Rb4CuGe2O7 (space group P-1) / r²SCAN+U / absolute value of the nuclear quadrupole coupling constant of germanium: 49.8 MHz / highest Ge NQR frequency: 8.02 MHz
hexagonal BaZrSe3 (space group P63/mmc) / r²SCAN+rVV10 / absolute value of the nuclear quadrupole coupling constant of zirconium: 23.3 MHz / highest Zr NQR frequency: 6.99 MHz / electric field gradient V_zz at Se: -2.67 ×10²¹ V/m² / asymmetry parameter of the electric field gradient at Se: 0.32
C6H8CuN10O2 (space group P21/c) / r²SCAN+rVV10 / absolute value of the nuclear quadrupole coupling constant of oxygen: 7.49 MHz / highest O NQR frequency: 2.08 MHz
NpCo2GeC (space group Cmcm) / r2SCAN / absolute value of the nuclear quadrupole coupling constant of germanium: 19.6 MHz / highest Ge NQR frequency: 3.25 MHz / electric field gradient V_zz at C: -2.67 ×10²¹ V/m² / asymmetry parameter of the electric field gradient at C: 0.45
C16H16BrNO2 (space group P-1) / r²SCAN+rVV10 / absolute value of the nuclear quadrupole coupling constant of bromine: 507 MHz / highest Br NQR frequency: 254 MHz
C6H6IKO4S (space group P21/c) / r²SCAN+rVV10 / absolute value of the nuclear quadrupole coupling constant of sulfur: 0.692 MHz / highest S NQR frequency: 0.394 MHz / electric field gradient V_zz at I: 112 ×10²¹ V/m² / asymmetry parameter of the electric field gradient at I: 0.18 / absolute value of the nuclear quadrupole coupling constant of iodine: 1871 MHz / highest I NQR frequency: 558 MHz
Zr5Ge2As (space group I4/mcm) / r2SCAN / absolute value of the nuclear quadrupole coupling constant of arsenic: 29.6 MHz / highest As NQR frequency: 14.8 MHz
ZrTi3Nb (space group C2/m) / r2SCAN / absolute value of the nuclear quadrupole coupling constant of niobium: 51.1 MHz / highest Nb NQR frequency: 8.52 MHz
C8H24Cl2CuN4O8 (space group P-1) / r²SCAN+rVV10 / absolute value of the nuclear quadrupole coupling constant of chlorine: 1.04 MHz / highest Cl NQR frequency: 0.597 MHz
SrMg2Ag2 (space group I4/mmm) / r2SCAN / absolute value of the nuclear quadrupole coupling constant of magnesium: 0.347 MHz / highest Mg NQR frequency: 0.104 MHz / electric field gradient V_zz at Ag: -5.61 ×10²¹ V/m² / asymmetry parameter of the electric field gradient at Ag: 0.00
BaMoF7 (space group P21/m) / r²SCAN+U / absolute value of the nuclear quadrupole coupling constant of molybdenum: 11.1 MHz / highest Mo NQR frequency: 3.31 MHz
ThCuSi (space group P-6m2) / r2SCAN / absolute value of the nuclear quadrupole coupling constant of copper: 24.7 MHz / highest Cu NQR frequency: 12.4 MHz / electric field gradient V_zz at Si: -0.12 ×10²¹ V/m² / asymmetry parameter of the electric field gradient at Si: 0.00
Na2LiCe3S6 (space group C2/m) / r2SCAN / absolute value of the nuclear quadrupole coupling constant of lithium: 0.0076 MHz / highest Li NQR frequency: 0.0038 MHz
NdCo4B4 (space group P42/n) / r2SCAN / absolute value of the nuclear quadrupole coupling constant of boron: 1.15 MHz / highest B NQR frequency: 0.604 MHz
KGeF3 (space group P21/m) / r²SCAN+rVV10 / absolute value of the nuclear quadrupole coupling constant of germanium: 93.5 MHz / highest Ge NQR frequency: 15.6 MHz
Y2RuGa4Ge2 (space group I4/mmm) / r2SCAN / absolute value of the nuclear quadrupole coupling constant of germanium: 11.7 MHz / highest Ge NQR frequency: 1.95 MHz